Calculations on the reaction Ru(chd)* + O* → Ru(cyclo[CH2CHCHCHCHCH])* + OH* on Ru(10-15) (chd: 1,3-cyclohexadiene) with harmonic transition-state theory on r2SCAN+rVV10//rev-vdW-DF2 (remark: the same calculation in rev-vdW-DF2 missed its lab check on barriers; the barrier may be far too high, as the path may not begin at the reactant's lowest pose) yield a log10 of the forward rate constant in s⁻¹ (200 °C, per site at unit coverages) of -1.2, a log10 of the forward rate constant in s⁻¹ (300 °C, per site at unit coverages) of 1.3, a log10 of the forward rate constant in s⁻¹ (400 °C, per site at unit coverages) of 3.0 and a log10 of the backward rate constant in s⁻¹ (300 °C, per site at unit coverages) of 0.8.

With harmonic transition-state theory on optB88-vdW//rev-vdW-DF2, we obtain for the reaction cyclo[CH2CH2CHCHCH]* → CpH* + H* on Ni/Si-terminated NiSi(111) (remark: the same calculation in rev-vdW-DF2 missed its lab check on barriers) a log10 of the forward rate constant in s⁻¹ (200 °C) of -0.8, a log10 of the forward rate constant in s⁻¹ (300 °C) of 1.6, a log10 of the forward rate constant in s⁻¹ (400 °C) of 3.2 and a log10 of the backward rate constant in s⁻¹ (300 °C, per site at unit coverages) of 4.3.

With harmonic transition-state theory on rev-vdW-DF2, we obtain for the bond scission step CH3CCH* → CH3CC* + H* on the Al/Ni-terminated (110) facet of NiAl decorated with Al adatoms at 12.8 nm⁻² (supercell area of 0.94 nm²) (remark: this method missed its lab check on clean surfaces' barriers) a log10 of the forward rate constant in s⁻¹ (200 °C) of -5.7, a log10 of the forward rate constant in s⁻¹ (300 °C) of -2.4, a log10 of the forward rate constant in s⁻¹ (400 °C) of -0.2, a log10 of the backward rate constant in s⁻¹ (300 °C, per site at unit coverages) of 3.5 and a log10 of the reaction probability per collision from the gas (300 °C) of -3.7.

With harmonic transition-state theory on RPBE//rev-vdW-DF2, we obtain for CO2* dissociation to CO* + O* at the (111) surface of molybdenum a log10 of the forward rate constant in s⁻¹ (200 °C) of 3.7, a log10 of the forward rate constant in s⁻¹ (300 °C) of 5.4, a log10 of the forward rate constant in s⁻¹ (400 °C) of 6.5, a log10 of the backward rate constant in s⁻¹ (300 °C, per site at unit coverages) of 2.5 and a log10 of the reaction probability per collision from the gas (300 °C) of -0.2.